BaHSI (P63mc), neutral missing H atom, 32-atom cell by r²SCAN => net spin moment of the cell 1 μB
RbScHgF6 (P312), O substituting for F, 2.78% O by LDA => net spin moment of the cell 1 μB, largest spin moment on one atom 0.865 μB
SrCa2PbTe4 (P2/m), Bi dopant on a Te site (next to 3 Ca, 1 Pb and 2 Sr), 1 in 16 by r2SCAN+rVV10 => net spin moment of the cell 1 μB, largest spin moment on one atom 0.429 μB
In4Sn3O12 (P1), Hg substituting for In (site 3 of 4), 1 in 8 by r²SCAN => net spin moment of the cell 1 μB, largest spin moment on one atom 0.236 μB